Simulation summary

| formula | space group | case | theory | remark | result |
|---|---|---|---|---|---|
| gas-phase reaction Ru(cymene) + Si(OH)(NH2)3 → RuH(OSi(NH2)3)(cymene) | - | second reactant: a molecular model of a silanol on nitride; surface modeled: silicon nitride; cymene: p-cymene | ωB97M-V//ωB97X-D3(BJ) (ωB97X-V for some structures) | not checked against measurements; the new group bends back onto the metal, which a surface may not allow | reaction enthalpy at 298 K -235.5 kJ/mol; Gibbs energy of reaction at 100 °C and 1 bar -148.9 kJ/mol; Gibbs energy of reaction at 200 °C and 1 bar -124.4 kJ/mol; Gibbs energy of reaction at 300 °C and 1 bar -99.9 kJ/mol; Gibbs energy of reaction at 400 °C and 1 bar -75.3 kJ/mol |
| β-Si3N4(0001) covered with NH2 (6.0 nm⁻²) and NH (6.0 nm⁻²) | - | band of the antisymmetric Si-N stretch of NH bonded to two Si (one mode per cell) at the reacting site after the step N-H* + SiPh(OMe)3 → N-SiPh(OMe)2* + MeOH, simulation cell of 1.5 nm² | r²SCAN+rVV10 | the product may have lower forms | mean length of the stretching bonds 1.709 Å; Cartesian force constant between the bond's two atoms (along the bond) 20.7 eV/Å² |
| Si–Si bond-breaking reaction between water and SiF3-Si(SiH3)(GeH3)2 (a cluster representing SiGe) under aqueous conditions | - | 3 additional explicit water molecules, pure water, associative mechanism | r²SCAN-D4/SMD//B3LYP-D4 | this method missed its lab check; the change with temperature is unreliable | log10 of the Eyring rate per bond in s⁻¹ (80 °C, in pure water) 1.7; log10 of the Eyring rate per bond in s⁻¹ (160 °C, in pure water) 2.2 |
| the reaction H2O2* → 2 OH* on Mo(110) precovered with 8.9 Cl per nm² | - | 1.12 nm² cell | harmonic transition-state theory on r²SCAN+rVV10//rev-vdW-DF2 | the same calculation in rev-vdW-DF2 missed its lab check on clean surfaces' barriers; the barrier may be too high, as the path starts above the reactants' lowest state; the layer rearranges into a higher form than its reference, and a lower one may exist; the saddle is mainly another motion than the bond's breaking | log10 of the reaction probability per collision from the gas (300 °C, if the layer doesn't block it) -8.9 |
| diffusion of the interstitial N along the coincidence interface of tetragonal MoSi2(110) with two sheets of graphene | - | 4 surface cells on 13 of graphene, rotated 13.9°, with graphene strained by 2.1% and 1.8% | rev-vdW-DF2 | the same calculation in r2SCAN missed its lab check; an idealized interface | segregation energy from the same defect in bulk MoSi2 (negative if bound) -3.82 eV |
| 4H-SiC | P63mc | Sc on Si's site next to interstitial O, 4H polytype, charge 0, spin 1/2, on the quasi-cubic site of Si, about Cs symmetry, nucleus: C with 4 Si at 1.88 to 1.89 Å, 2.87 Å from the atom with the most spin, mean of 2 alike | HSE06 | - | isotropic ¹³C hyperfine coupling a 20.9 MHz; axial ¹³C hyperfine coupling b (A∥ = a + 2b) 4.63 MHz; net spin on the atom (in its Voronoi cell) 0.042 electrons; net s spin on the atom (in its PAW sphere) 0.004 electrons; net p spin on the atom (in its PAW sphere) 0.024 electrons |
| N on O's site near the interface of amorphous Al2O3 on amorphous InGaZn4O7 | - | 0.0 Å into the amorphous Al2O3 from interface 1, at a site bonded to 2 Al + 2 Zn | HSE06 | one site in one model; includes a wider rearrangement of the stack; not converged with the cell's size; this method missed its lab check; includes rebonding | vertical level above valence band of amorphous InGaZn4O7 (charge +1 to +2) -0.15 eV; relaxation energy after the vertical transition (charge +1 to +2) 1.75 eV; mass-weighted displacement ΔQ between the charge states (+2/+1) 7.0 amu^½ Å |
| an O vacancy with added H near the interface of amorphous La2O3 on amorphous SiO2 | - | 6.0 Å into the amorphous SiO2 from interface 1 | HSE06 | one site in one model; includes a wider rearrangement of the stack; this method missed its lab check | transition level above valence band of amorphous La2O3 (+1/0) 2.68 eV; transition level above valence band of amorphous La2O3 (0/-1) 3.43 eV |
| bare monoclinic ZrO2(001) | - | ordered monolayer of the sulfonic acid C10H5F17O3S (R-SO3H → RSO3* + H*, R = 1H,1H,2H,2H-perfluorodecyl, H* on a surface anion), 3.73 molecules per nm², 1 per cell | optB88-vdW on rev-vdW-DF2 geometries | not checked against measurements; the surface may rebuild to a lower form | reaction energy per molecule (from the uncoated surface and the gas, negative if favourable) -4.07 eV |
| reaction Ti(CH3)Cl3(g) + Si2Cl6(g) + 5 H2(g) → TiSi2(s) + CH4(g) + 9 HCl(g) | - | - | ωB97M(2) with measured sublimation enthalpies and rev-vdW-DF2's formation energy of the solid | the same calculation in ωB97M-V missed its lab check | reaction enthalpy at 298 K 4.89 eV |
| a rearranged form of amorphous InGaZnO4 with OH, after adsorbing 6.9 HCl per nm² | - | 1.16 nm² cell | r²SCAN+rVV10 | a rebuilt layer, which a real surface needn't reach; one patch of a glass that a learned potential made | shift of the vacuum level from the unmodified surface (against the potential deep in the slab) 1.71 eV |
| Al4Sb3As | P-43m | W in an interstitial position, chemically ordered alloy | HSE06 | a lower state may be missing; this method missed its lab check | highest stable charge 2 e; lowest stable charge 0.00 e |
| Si(111) with OH chemisorbed on all top-layer Si atoms, one per atom | - | Cl atom (no bond to the surface; accepting 3 H bonds from O) of reacted ZrCl4 (split into Cl3Zr (on O) and Cl (with no bond to the surface)), adsorption density 0.87 nm⁻² | r²SCAN ΔSCF on r²SCAN+rVV10 geometries | its lab check passed, but had no case like this; an idealized termination; other products may be lower | core-level Cl 2p3/2 binding energy (from the vacuum level of the adsorbate-free surface, calibrated to one measured line) 202.09 eV |
| N vacancy near the heterointerface of Al0.25Ga0.75N grown pseudomorphically on GaN(0001) | - | 6.2 Å into the GaN from interface 2, the N face, (000-1), of GaN against Al0.25Ga0.75N, total charge +1, reaction: the N vacancy + H2 → 2 H on its cations | r2SCAN | one path at one site in one model; not checked against measurements | forward barrier 0.12 eV; reverse barrier 1.92 eV; reaction energy (final less initial state) -1.80 eV |
| monoclinic HfO2 | P21/c | pair made of a Sn-for-Hf substitution and a C-for-O substitution, charge +1, spin 1/2, on the O site with 3 Hf at a mean 2.08 Å, about C1 symmetry, nucleus: O with 1 C at 1.41 Å and 2 Hf at 2.13 to 2.22 Å, 1.41 Å from the atom with the most spin | r²SCAN on HSE06 geometries | this charge is never the stable one; the sign means little, as η is near 1 | quadrupole coupling eQVzz/h of ¹⁷O -7.96 MHz |
| Ag diffusion along the coincidence interface of Cu(111) with Ru(0001) | - | matched at 13:12 surface cells, rotated by 16.1°, Ru strained by -2.7% and -2.7% | r2SCAN | this method missed its lab check; an idealized interface | energy of the substitutional Ag above the most stable state of Ag there 0.00 eV; energy of the pair of substitutional Ag and a vacancy on Cu sites above the most stable state of Ag there 0.69 eV |
| 2H-WSe2:Cl (P63/mmc, [Cl] = 3.2×10²⁰ cm⁻³, 1% of Se sites) | - | regular array of neutral impurities in a bulk layered crystal clamped at its undoped r2SCAN+rVV10 lattice | r²SCAN+rVV10 | not checked against measurements | mean linear lattice strain if the cell were freed -0.088 %; lattice strain along c if the cell were freed -0.089 %; lattice strain perpendicular to c if the cell were freed -0.087 %; linear lattice strain per dopant density -2.72 Å³; calculated change in the band gap from the dopants' lattice strain alone -0.003 eV |
| zircon-type HfSiO4 | - | Ti-for-Hf substitution, charge state -2, S = 1, approximately Cs symmetry | DD-PBE0 on HSE06 geometries | - | net spin on all the Hf atoms 0.02 electrons; net spin on all the O atoms 0.21 electrons; net spin on all the Si atoms 0.02 electrons; net spin on all the Ti atoms 1.75 electrons |
| the reaction Cu(hfac)2(g) + CH3CH2OH(g) → Cu(s) + 2 Hhfac(g) + CH3CHO(g) | - | Hhfac: hexafluoroacetylacetone (enol), hfac: hexafluoroacetylacetonate | RPBE//rev-vdW-DF2 | this method missed its lab check, putting depositions too far uphill | electronic reaction energy -0.21 eV; reaction free energy with each gas at 1 bar (200 °C) -1.26 eV; reaction free energy with each gas at 1 bar (300 °C) -1.44 eV; reaction free energy with each gas at 1 bar (400 °C) -1.63 eV |
| substitutional Zn replacing one Ti atom at a depth of 4.2 Å beneath the TiN(100) surface | - | - | rev-vdW-DF2 | this method missed its lab check on pure metals | substitution energy (Zn taken from solid Zn, Ti returned to solid Ti) 4.23 eV |
| diffusion of rhenium atoms along the Σ9 coincidence-site-lattice symmetric tilt boundary (221)[1-10] in fcc iridium | - | - | PBEsol | the same calculation in r2SCAN missed its lab check | activation energy including any defect formation (along [1-10]) 3.63 eV; activation energy including any defect formation (along [11-4]) 3.63 eV |
| an O vacancy with added 2 H near the interface of Al2O3 on Al0.25Ga0.75N(0001) | - | 0.8 Å into the amorphous Al2O3 from interface 1, the Ga face, (0001), of Al0.25Ga0.75N against Al2O3 | HSE06 | one site in one model; a nearby site is lower; a lower state of another sort isn't counted; a lower structure may be missing; not checked against measurements | binding energy (positive if bound) relative to 2 separate atoms of interstitial H 4.8 Å into the amorphous Al2O3 (Fermi level at mid-gap of Al0.25Ga0.75N) -1.49 eV |
| amorphous Ga-Zn oxide (Ga:Zn = 1:5) | - | O atom (bonded to 1 Ga and 2 Zn; 2.94 Å from the defect) at an O vacancy holding two H (charge 0; as two H on metals; the missing O was bonded to 1 Ga and 3 Zn; nearest metals Ga at 1.6 Å, Zn at 2.1 Å, Zn at 2.2 Å, Zn at 3.0 Å and Zn at 3.5 Å) | r2SCAN | not checked against measurements; a learned potential made the glass; includes a lasting rearrangement of the glass; with the core hole its sign may differ | initial-state O 1s binding-energy shift (relative to its element's mean in the defect-free film) -0.38 eV; initial-state O 1s binding-energy shift (relative to the same atom without the defect) 0.12 eV |
| amorphous In-Ga-Zn-O (In:Ga:Zn = 1:3:2) | - | O atom (bonded to 2 Ga and 1 Zn; 2.71 Å from the defect) at interstitial H (charge -1; as H on metal; nearest metals Ga at 1.8 Å, In at 1.9 Å, Ga at 3.1 Å, Ga at 3.3 Å and Ga at 3.3 Å) | HSE06 on r²SCAN geometries | such values missed their lab check; a learned potential made the glass; usually not the lowest form at this charge; includes a lasting rearrangement of the glass; the sign means little, as η is near 1 | quadrupole coupling C_Q of ¹⁷O -4.05 MHz |